Computed values

Crystal; Symmetry; System; Method; Result
HgMg4S5; #82; -; vdW-DF2; median energy of optical transitions 6.348 eV
Zn7S3Se4; #44; +0.5% biaxial strain in the (001) plane; Stillinger-Weber (force field); volume 21.6 Å3/atom